PBEsol predicts that rocksalt-structured AlN with 4.17% of its cation sites taken by In and 4.17% by Lu (unstressed, disorder represented by a single Al₄₄In₂Lu₂N₄₈ quasirandom cell) (remark: the same calculation in r2SCAN+rVV10 missed its lab check) has an energy relative to the wurtzite phase of 261.1 meV per formula unit. r2SCAN on PBEsol geometries predicts that random substitution of copper by nickel in Cu (Fm3̄m) (5.8 for every 100 atomic sites of the perfect crystal) has a density of states at the Fermi level of 0.31 states/(eV atom). r²SCAN predicts that an O atom (bonded to 3 Ga; 3.84 Å from the defect) at an O vacancy holding two H (charge 0; as two H on metals; the missing O was bonded to 3 Ga; nearest metals Ga at 1.9 Å, Ga at 2.2 Å, Ga at 2.6 Å, Ga at 2.7 Å and Ga at 2.9 Å) in amorphous Ga2O3 (remark: not checked against measurements; a learned potential made the glass; with the core hole its sign may differ) has an O 1s binding energy shift without final-state effects, relative to the O average in the defect-free film of -0.11 eV and a change in the atom's initial-state O 1s binding energy on introducing the defect of 0.02 eV. r2SCAN+rVV10//rev-vdW-DF2 predicts that atomic Si adlayer on the Al/Cu-terminated θ-CuAl₂(101) surface (supercell area of 1.41 nm²) (remark: not checked against measurements; lies above a mixture of thinner and denser layers in rev-vdW-DF2) has an average formation energy per adsorbate with respect to SiH₄ and H₂ gases, 10.7 adsorbates/nm² of 0.00 eV. LAK ΔSCF on r2SCAN geometries gives an O atom (of a hydroxyl; neighbours Ga at 1.87 Å (which has 4 O), Zn at 2.00 Å (4 O); H at 0.966 Å; 0.97 Å from the defect) at interstitial H (charge +1; as a hydroxyl; nearest metals Ga at 2.4 Å, Zn at 2.6 Å, Ga at 3.2 Å, Zn at 3.4 Å and Zn at 3.6 Å) in amorphous Ga-Zn-O with Ga:Zn = 1:1 (remark: a learned potential made the glass; includes a lasting rearrangement of the glass; without the cell's charged background, about 0.2 eV higher per unit of positive charge) an O 1s core-level binding energy shift relative to the O average in the defect-free film of 1.68 eV. r2SCAN+rVV10 predicts that the reaction O-GaCl2* + H2O → O-GaCl(OH)* + HCl (co-reactant's ligand exchange; following O-H* + GaCl3 → O-GaCl2* + HCl; the grafted Ga is bonded to one O and one OH of the surface) on hydroxylated rutile SnO2(110), with 4.7 terminal OH and 4.7 bridging OH per nm² (1.29 nm² cell) (remark: sensitive to the slab's thickness) has a d(H–Cl) at the TS (bond formed) of 1.54 angstrom, a d(Ga–O) at the TS (bond formed) of 1.84 angstrom, a transition-state interatomic distance of the O–H bond broken in the reaction of 1.23 angstrom, a transition-state interatomic distance of the Ga–Cl bond broken in the reaction of 3.51 angstrom and a lower bound on the TS imaginary frequency of 264 cm⁻¹. rev-vdW-DF2 gives the reaction Ru(C6H6)(chd)* → Ru(cyclo[CCHCHCHCHCH])(chd)* + H* on Al-terminated RuAl(100) precovered with 4.3 C2H5 per nm² (1.61 nm² cell, chd: 1,3-cyclohexadiene) (remark: this method missed its lab check on clean surfaces' barriers; the barrier may be too high, as the path starts above the reactants' lowest state; the barrier may be too low, as DFT didn't follow the whole path) an activation energy from the adsorbed reactant of 1.58 eV, a saddle-point energy with respect to the gaseous reactant of 1.06 eV and a ΔΔE_TS (covered − clean, each vs. gas phase) of 1.03 eV. HSE06 on r2SCAN geometries predicts that an O atom (bonded to 3 In; 3.70 Å from the defect) at an O vacancy (charge 0; the missing O was bonded to 1 In, 2 Ga and 1 Zn; nearest metals Ga at 1.8 Å, In at 1.8 Å, Zn at 2.5 Å, Ga at 2.5 Å and Ga at 3.5 Å) in In-Ga-Zn oxide (amorphous, 3:2:1 metal atomic ratio) (remark: such values missed their lab check; a learned potential made the glass) has a NQCC C_Q for ¹⁷O of -4.81 MHz. PW6B95-D3(BJ)//ωB97X-D3(BJ) gives the gas-phase protolysis Ta(CH3)3(NH2)Cl + NH3 → Ta(CH3)3(NH2)2 + HCl (remark: the same calculation in ωB97M-V missed its lab check on activation energies; the saddle lies below the separated products; a lower saddle may exist) a ΔH‡(298 K) relative to separated reactants on the singlet surface of 65.8 kJ/mol. r2SCAN ΔSCF on r2SCAN+rVV10 geometries gives a Ta atom (in C12H29N3Ta; bonded to 3 N, and to 2 O of the surface) of the adsorbed product of the step O-H* + Ta(NtBu)(NEt2)3 → O-Ta(NtBu)(NEt2)2* + HNEt2 on hydroxylated monoclinic HfO₂(1̄11) surface (2.3 terminal OH/nm², 2.3 bridging OH/nm²) (adsorbed at an areal density of 0.76/nm²) (remark: its lab check passed, but had no case like this; its calibration, in a metal, may not carry over; the product may have lower forms; less sure for a transition metal in a compound) an E_B(Ta 4f7/2) (adsorbate-free surface E_vac = 0, calibrated to one experimental line) of 30.03 eV. HSE06 predicts that C on N's site next to P on Si's site in Si2N2O (Cmc21) (in its lowest form at each charge) (remark: the supercell may bias an open shell's anisotropy; not checked against measurements) has a lowest principal value of the elastic dipole tensor for q = +1, E_F = E_VBM (positive = expansive) of -5.8 eV, a P_2 (principal elastic dipole components ordered P_1 ≤ P_2 ≤ P_3, positive = expansive), q = +1, E_F = E_VBM of -0.6 eV and an elastic dipole tensor, max. principal value (q = +1, E_F at VBM, > 0 for expansion) of -0.5 eV. ωB97X-D3(BJ) gives the reactant complex of the gas-phase ligand exchange MoO(CH3)2Cl2 + Al(CH3)3 → MoO(CH3)3Cl + Al(CH3)2Cl (singlet) a molybdenum–chlorine distance for the bond that the reaction cleaves of 2.33 angstrom, a bond order (Mayer) of the Mo–Cl bond broken on going from reactants to products of 0.89, an aluminum–carbon distance for the bond that the reaction cleaves of 1.97 angstrom, a bond order (Mayer) of the Al–C bond broken on going from reactants to products of 1.01, a molybdenum–carbon distance for the bond that the reaction forms of 3.65 angstrom and a Mayer bond order for the molybdenum–carbon bond established in the course of the reaction of 0.03. DD-PBE0 on HSE06 geometries predicts that N on O's site next to interstitial Cu in alpha-Al2O3 (R-3c) (charge +2, spin 1, about C1 symmetry, nucleus: Cu with 5 O at 1.93 to 2.01 Å, 1 N at 1.94 Å and 2 Al at 2.26 to 2.28 Å, part of the defect and with the most spin) (remark: transition-metal guests' couplings missed their lab check; much of the isotropic part may be the PAW potential's error; the orbital term is left out, and may be large) has an A_iso(⁶³Cu) of -247 MHz. HSE06-D3(BJ)//r2SCAN+rVV10 predicts that the reaction O-Al(OH)(OiPr)* + H2O → O-Al(OH)2* + iPrOH (co-reactant's ligand exchange; following O-H* + AlMe2(OiPr) → O-AlMe(OiPr)* + CH4 and then O-AlMe(OiPr)* + H2O → O-Al(OH)(OiPr)* + CH4; the grafted Al is bonded to one O and one OH of the surface) on α-cristobalite SiO₂(101) with a single-silanol surface concentration of 4.9 × 10¹⁴ cm⁻² (cell area 1.63 nm²) (remark: r2SCAN+rVV10 missed its lab check on barriers) has a barrier height ΔE‡ referenced to the adsorbed reactant state of 0.35 eV, an E_TS relative to the separated reactants of -0.62 eV, a reverse barrier height measured from the adsorbed product state of 0.14 eV and an overall barrier height including desorption, max(E_j − E_i) over all states i and later states j of 1.15 eV. HSE06 predicts that the H–Cl complex (Hᵢ–Cl_{O}) in baddeleyite (ZrO₂) (charge -1, spin 1/2, on the O site with 3 Zr at a mean 2.09 Å, about C1 symmetry, nucleus: Zr with 7 O at 2.05 to 2.34 Å and 1 Cl at 3.28 Å, 4.02 Å from the atom with the most spin) (remark: hardly checked against measurements for such a metal; the orbital term is left out, and may be large; the isotropic part lacks core polarization) has a ⁹¹Zr anisotropic hyperfine coupling constant b (A∥ = a + 2b) of 0.90 MHz. RPBE//r2SCAN+rVV10 gives the reaction Mn* + Cl* + NH3(g) → Mn(NH2)* + HCl(g) at a top Mn atom (originally bonded to 5 Cl) on MnCl₂ (101̄4) surface (1.58 nm² supercell) (remark: not checked against measurements) a ligand uptake energy (negative = exothermic) of 0.89 eV. rev-vdW-DF2 gives CH2 adsorbed on Ru(0001) precovered with 5.9 C2H5 per nm² (1.02 nm² cell) (remark: the layer rearranges into a higher form than its reference, and a lower one may exist) a sum of net atomic Bader charges over the adsorbate of -0.47 e, a work function change upon adsorption, ΔΦ of 0.05 eV and an upper end of the adsorbate's harmonic vibrational spectrum of 2915 cm⁻¹. LDA predicts that an antiparallel bilayer of H-WTe2 on GaS in AbbA AcA stacking (stacking listed bottom to top, anions in uppercase, layers strained to a common in-plane lattice constant) (remark: not checked against measurements) has a relative stacking energy (AbbA BaB set to zero) of 67.98 meV per unit cell, an interlayer separation measured between the facing planes of atoms of 3.922 angstrom and an electrostatic potential jump from the vacuum below to the vacuum above of 10.5 mV. harmonic transition-state theory on RPBE//rev-vdW-DF2 predicts that the step Si₃H₈* + I* -> SiH₃SiH₂SiH₂* + HI* over Sc/Si-terminated ScSi(010), axes c < a < b (remark: an adsorbate has partly split; the path's real top is probably higher; only an estimate, as no saddle converged) has a log10 of the reverse rate constant in s⁻¹ at 300 °C, per site at unit coverages of 8.8. a mean-field microkinetic model on rev-vdW-DF2 (worse than guessing on published processes) gives thermal ALD of IrSi on Si-terminated IrSi(011) (axes b < a < c) from Ir(CH2CHCH2)(CO)3, then Si2H6 (doses: 10 Pa for 2 s then 100 Pa for 10 s, with 5 s purges) (remark: this model missed its lab check; growth from the precursor alone may be false; the model has no sink for the precursor's carbon, so any that stays limits growth; no growth of IrSi; that may be false, as this functional puts deposition too far uphill) a net Ir gain per ALD cycle at a substrate temperature of 100 °C of 0.00 atoms/nm² and a net Si gain per ALD cycle at a substrate temperature of 100 °C of 0.00 atoms/nm². HSE06 on r2SCAN geometries gives atomic Mo incorporated interstitially in a-C:H ([H] = 36 at.%) (charge q = 0, average of all cells) (remark: not checked against measurements; the glass is a bond-switching model; an electronic state is unsure; may be too low, as a lower state was found) a barrier for 10 Å migration out of its deepest site of 3.96 eV. RPBE gives Se segregated at the Σ9 (114)[11̄0] symmetric tilt grain boundary in bcc Mo (0.84 nm² per solute atom) (remark: only its sign in r2SCAN was checked against measurements) a solute-induced change in the work of separation per solute atom in the Rice-Wang model, lowest-energy site on either fracture surface (negative = embrittling) of -2.88 eV. RPBE//rev-vdW-DF2 gives Ir(CH2CHCH2)2 adsorbed on Ir(100) (remark: the same calculation in rev-vdW-DF2 missed its lab check) a formation energy referenced to solid Ir and gas-phase CH₄ and H₂ of 5.88 eV. HSE06 predicts that Pt on Al's site in wurtzite AlN (P63mc) (net spin 2 μB at charge +1 and 3 μB at charge 0) (remark: such barriers missed their lab check, and real ones can be far lower) has a Marcus-theory energy barrier to hole capture, initial charge 0 of 0.20 eV.